Simulation summary

DD-PBE0 on HSE06 geometries predicts that the Y_Al–V_Al complex in wurtzite aluminum nitride [P6₃mc] (charge -1, spin 1, about Cs symmetry, nucleus: N with 2 Al at 1.78 to 1.79 Å and 1 Y at 2.10 Å, 3.16 Å from the atom with the most spin) (remark: the sign means little, as η is near 1) has a ¹⁴N NQCC of 2.41 MHz.